First-principles data

| compound | space group | system | functional | remark | result | experimental value |
|---|---|---|---|---|---|---|
| bixbyite Y<sub>2</sub>O<sub>3</sub> | - | V<sub>O</sub>-F<sub>O</sub> pair, charge 0, spin 1/2, about C1 symmetry, nucleus: Y with 5 O at 2.21 to 2.36 Å, 3.88 Å from the atom with the most spin | PBEsol on HSE06 geometries | hardly checked against measurements for such a metal; the orbital term is left out, and may be large; the isotropic part lacks core polarization | ⁸⁹Y Fermi contact coupling a<sub>iso</sub> 3.67 MHz; ⁸⁹Y uniaxial hyperfine constant (A∥ − a<sub>iso</sub>)/2 -2.57 MHz | - |
| AlN, layered hexagonal, buckling suppressed by constraint, cation-site dopants Zn (8.33%) and Zr (8.33%) | - | epitaxially strained to the (0001) plane of the wurtzite phase at -3% biaxial strain, single Al<sub>40</sub>Zn<sub>4</sub>Zr<sub>4</sub>N<sub>48</sub> SQS | HSE06 on r2SCAN+rVV10 geometries | not checked against measurements | ΔE<sub>v</sub> (E<sub>v</sub> minus that of the wurtzite film, anion-referenced) 0.99 eV; bottom of the conduction band relative to that in the wurtzite film after aligning at the anion sites 0.64 eV | - |
| short-circuited metal/insulator/metal stack of monoclinic P21/c ZrO<sub>2</sub>(001) with Ta-terminated TaN(111) contacts on both sides | - | 8 cation planes thick, clamped to the polar phase's lattice, twofold axis a along the polar phase's long axis, rock-salt TaN strained to fit the film, abrupt single-domain model | PBEsol on r2SCAN+rVV10 geometries | not checked against measurements; a band edge may be pinned at the Fermi level; an electrode reconstructed in the reference capacitor | interface-and-field contribution to the energy relative to the polar capacitor 0.10 J/m2 | - |
| the gas-phase abstraction MoH2(EtCp)2 + NH2 → MoH(EtCp)2 + NH3 | - | - | ωB97X-D3(BJ) | - | reaction entropy change ΔS at 298 K and a pressure of 1 bar 0.4 J/(mol K); ZPE contribution to the enthalpy of reaction 14.7 kJ mol⁻¹ | - |
| Si | - | point defect Rh<sub>i</sub>, charge +1, spin 1, about Td symmetry, nucleus: Si with 4 Si at 2.35 Å, 5.93 Å from the atom with the most spin, mean of 12 alike | r2SCAN on HSE06 geometries | the isotropic part lacks core polarization | isotropic part of the ²⁹Si hyperfine tensor -1.37 MHz; silicon-29 dipolar hyperfine coupling constant (A∥ − A<sub>iso</sub>)/2 -0.47 MHz | - |
| near-interface Si dangling bond with two O and one Si back-bonds at SiO<sub>2</sub> on Si(111) | - | 1.4 Å into the amorphous SiO2 from interface 1, total charge 0, reaction: Si• + H2O → Si-OH + H | r2SCAN | one path at one site in one model; the bonds that change differ from those named; the released atom ends up bonded, not free; an end point may not be fully relaxed; only one step of a longer route, starting from an intermediate; not checked against measurements | energy of the transition state with respect to the neutral dangling bond plus free H<sub>2</sub>O -0.53 eV; final-state energy on the reaction path, measured from the unreacted neutral dangling bond and isolated H<sub>2</sub>O -1.20 eV | - |
| amorphous indium gallium zinc oxide with an atomic ratio of In:Ga:Zn = 1:3:2 | - | O atom (bonded to 1 In, 1 Ga and 2 Zn at 1.87 to 2.38 Å), pristine, quenched model 6 | r2SCAN | such values missed their lab check; a learned potential made the glass | ¹⁷O quadrupole coupling C_Q (eQV_zz/h) 4.30 MHz; electric field gradient asymmetry parameter 0.21 | - |
| reaction Sc(acac)3* → Sc(acac)2* + acac* on Al/Sc-terminated Al3Sc(111) precovered with 4.9 CH3 per nm² | - | 2.03 nm² cell, acac: acetylacetonate | rev-vdW-DF2 | DFT didn't follow the whole path | breaking Sc-O bond distance at the TS 2.73 Å; magnitude of the TS imaginary frequency with the slab atoms held fixed 90 cm-1; net atomic Bader charges summed over the adsorbate in the transition state -2.35 e; zero-point energy correction to the forward activation energy -0.01 eV | - |
| perovskite SrZrO3 with 1 Al for Zr and 1 Nb for Zr in 8 formula units | - | lowest arrangement found, stress-free, space group P-1, pseudocubic axes a ≤ b ≤ c | r2SCAN+rVV10 | this method missed its lab check | soft TO mode frequency for E ∥ a 66 cm-1; polar soft-mode frequency ω<sub>SM</sub> along b 66 cm-1; soft-mode frequency along the c axis 66 cm-1; ratio of the soft-mode dielectric strength to the ionic permittivity along a 0.20; fraction of the b-axis ionic permittivity due to the soft mode 0.38; soft-mode dielectric strength normalised to the sum over all polar phonons (E ∥ c) 0.24 | - |
| amorphous Ga-Zn mixed oxide with a molar Ga-to-Zn ratio of 5:1 | - | Ga atom (bonded to 5 O; 2.58 Å from the defect) at interstitial H (charge -1; as a hydroxyl; nearest metals Ga at 2.4 Å, Zn at 2.5 Å, Zn at 2.5 Å, Ga at 2.6 Å and Ga at 2.7 Å) | r2SCAN | not checked against measurements; a learned potential made the glass; metals trap two of the electrons; includes a lasting rearrangement of the glass; without the cell's charged background, about 0.2 eV higher per unit of positive charge; with the core hole its sign may differ | initial-state Ga 1s core-level binding energy shift relative to the Ga average in the defect-free film 0.01 eV; Ga 1s binding energy shift in the initial-state approximation, relative to the same atom without the defect -0.09 eV | - |
| an O vacancy near the interface of orthorhombic HfO2(100) on amorphous SiO2 | - | 4.5 Å into the orthorhombic HfO2 from interface 2, at a site bonded to 3 Hf | HSE06 | one site in one model; this method missed its lab check | vertical charge transition level (+1 → 0, at the charge-+1 geometry) above the valence band edge of orthorhombic HfO<sub>2</sub> 5.03 eV; reorganisation energy released in charge state 0 after vertical charge transition from +1 0.99 eV; vertical charge transition level (0 → +1, at the charge-0 geometry) above the valence band edge of orthorhombic HfO<sub>2</sub> 3.00 eV; reorganisation energy released in charge state +1 after vertical charge transition from 0 1.04 eV; mass-weighted displacement ΔQ between charge states +1 and 0 3.6 amu^½ Å | - |
| cubic SrTiO3 (Pm-3m) with W on 3.7% of the Ti sites (6.2×10²⁰ cm⁻³) | - | periodic array of neutral dopants, at the undoped r2SCAN lattice, no spin-orbit coupling | TASK on r2SCAN geometries | the same calculation in HSE06 missed its lab check; the mass is rough, as the band is strongly mixed | electron Drude effective mass 0.766 m_e; ħω_p 1.50 eV | - |
| bare, unpassivated NiSi(010) (space group No. 62, Pnma setting, b shortest) | - | surface Ni atom (bonded to 6 Si, and to Ru of the adsorbate; 1.3 Å below the adsorbate-free surface's top heavy atom) beside intact adsorbed Ru(EtCp)2, surface coverage 0.44 nm⁻² | RPBE ΔSCF on r2SCAN+rVV10 geometries | its lab check passed, but had no case like this; the thin slab distorts; the surface is metastable, as it has a lower form; partly dissociated, with a bond stretched by over 18% | ΔE<sub>B</sub>(Ni 2p3/2) relative to the substrate line -0.34 eV | - |
| amorphous In-Ga-Zn oxide (In:Ga:Zn = 1:2:1) | - | O atom (bonded to 2 Ga and 1 Zn; 3.17 Å from the defect) at an O vacancy with one H 3.5 Å away (charge -1; as H on metal; the missing O was bonded to 1 In and 2 Ga; the metals nearest to the vacant site are In at 1.5 Å, Ga at 1.7 Å, In at 2.6 Å, Ga at 2.9 Å and Ga at 3.2 Å) | r2SCAN | such values missed their lab check; a learned potential made the glass; metals trap two of the electrons, and in HSE06 such forms are almost never as stable as charge +1 | ¹⁷O quadrupole coupling C_Q (eQV_zz/h) 3.74 MHz; electric field gradient asymmetry parameter 0.68 | - |
| 0.25 ML O(hcp)/Ru(0001)-(2×2) | - | F atom (bonded to S, and to Ru of the surface; one of 2 alike) of intact adsorbed SF4, surface coverage 0.99 nm⁻² | PBEsol ΔSCF on r2SCAN+rVV10 geometries | not checked against measurements; at best metastable, as a reacted form is lower; a bond of the surface opens | E<sub>B</sub>(F 1s) plus adsorbate-free surface work function, minus E<sub>B</sub> of F bonded to S in gaseous SF<sub>4</sub> (F–S 1.66 Å) -3.58 eV | - |
| OH-covered bixbyite In<sub>2</sub>O<sub>3</sub>(111), bridging OH site density 3.4 per nm² | - | reaction O-H* + MgCp2 → O-Mg(C5H5)* + CpH (first ligand exchange), 1.78 nm² slab cell | rev-vdW-DF2//r2SCAN+rVV10 | r2SCAN+rVV10 missed its lab check on barriers; a higher saddle may lie on the way; a lower path may exist | E<sub>a</sub> from the adsorbed state 1.18 eV; ΔE‡ measured from the infinitely separated reactants -0.16 eV; barrier for the back reaction of the adsorbed products 1.35 eV; energetic span of the reaction path, desorption included (largest rise from any state to a later one) 1.18 eV | - |
| the transition state of the gas-phase protolysis Ru(Me-amd)2(CO)2 + CH3OH → Ru(Me-amd)(CH3O)(CO)2 + HMe-amd | - | singlet path; HMe-amd: N,N'-dimethylacetamidine, Me-amd: N,N'-dimethylacetamidinate | ωB97X-D3(BJ) | - | interatomic distance R(Ru-N) of the cleaving bond 2.08 Å; Mayer bond order for the Ru-N bond being cleaved 0.71; interatomic distance R(H-O) of the cleaving bond 1.00 Å; Mayer bond order for the H-O bond being cleaved 0.89; incipient Ru–O bond distance 2.83 Å; Mayer bond order of the forming Ru-O bond 0.13 | - |
| ScAl | Pm-3m | free-standing 0.76 nm diameter [100] nanowire, 8 atoms per unit cell, composition Al<sub>4</sub>Sc<sub>4</sub>, T = 300 K, transport along the wire axis | RPBE on rescaled r2SCAN geometries | not checked against measurements | ballistic conductance 2.98 G₀; Sharvin conductance per unit cross section G<sub>Sh</sub>/A 0.496 ×10¹⁵ S/m²; (G<sub>bal</sub>/A)/(G<sub>bal</sub>/A)_bulk 1.31; σ/σ<sub>bulk</sub> (same constant τ) 0.859; majority-spin fraction of the ballistic conductance 49 % | - |
| amorphous indium gallium zinc oxide with an atomic ratio of In:Ga:Zn = 5:1:6 | - | O atom (bonded to 3 In and 1 Zn; 2.59 Å from the defect) at an O vacancy with one H 2.0 Å away (charge -1; as H on metal; the missing O was bonded to 1 In, 1 Ga and 1 Zn; the metals nearest to the vacant site are Zn at 1.6 Å, Ga at 1.7 Å, In at 2.3 Å, Zn at 3.4 Å and In at 3.4 Å) | r2SCAN | such values missed their lab check; a learned potential made the glass; it may ionize in a larger cell; metals trap two of the electrons, and in HSE06 such forms are almost never as stable as charge +1 | ¹⁷O quadrupole coupling C_Q (eQV_zz/h) -3.12 MHz; electric field gradient asymmetry parameter 0.73 | - |
| surface step H<sub>2</sub>O* + Cl* → HCl* + OH* on an Mo(110) slab carrying 8.9 preadsorbed Cl atoms per nm² | - | simulation cell of 1.12 nm² in the surface plane | harmonic transition-state theory on RPBE//rev-vdW-DF2 | the layer rearranges into a higher form than its reference, and a lower one may exist | base-10 logarithm of the per-site forward rate constant in s⁻¹ at 200 °C and unit coverages 1.3; base-10 logarithm of the per-site forward rate constant in s⁻¹ at 300 °C and unit coverages 2.7; base-10 logarithm of the per-site forward rate constant in s⁻¹ at 400 °C and unit coverages 3.6; log10 of the backward rate constant in site⁻¹ s⁻¹ at 300 °C and unit coverages 1.1 | - |
| hydroxylated hexagonal La2O3(0001), with 10.0 OH per nm² | - | O atom (in C4H13N2OZr; bonded to H and Zr; accepting an H bond from O) of the adsorbed product of the step O-Zr(NMe2)3* + H2O → O-Zr(NMe2)2(OH)* + HNMe2 (earlier: Zr(NMe2)4 binds at O-H and loses NMe2 as HNMe2), coverage 0.83 per nm² | r2SCAN+rVV10 | one of several forms of this termination; the surface is metastable, as it has a lower form; the product may have lower forms | r(O-H) 0.96 Å; r(O-Zr) 2.11 Å; d(H···A) of the H-bond accepted from O 1.97 Å; vertical position with respect to the top non-H surface atom prior to adsorption 2.2 Å | - |
| m-ZrO<sub>2</sub> | - | point defect Au<sub>Zr</sub>, M<sub>tot</sub> = 1 μ_B at q = +2, M<sub>tot</sub> = 0 μ_B at q = +1, metastable state at q = +1 | HISS | such values missed their lab check | vertical PL energy, conduction band electron captured by the defect at q = +2 3.92 eV | - |
| Lu2Ni2In | Cmmm | with the a axis shorter than b | r2SCAN | not checked against measurements | Lu-s fraction of the projected DOS at the Fermi energy 5 %; Lu p contribution to the projected density of states at the Fermi level 2 %; Lu-d fraction of the projected DOS at the Fermi energy 35 %; Ni-s fraction of the projected DOS at the Fermi energy 3 %; Ni p contribution to the projected density of states at the Fermi level 3 %; Ni-d fraction of the projected DOS at the Fermi energy 32 % | - |
| TiRuP | P-62m | - | r2SCAN | the lattice has imaginary phonons at 295 K in one or more functionals | a 6.2235 Å; lattice constant c 3.6632 Å | a = 6.325, c = 3.542 Å (ordered Fe2P type) |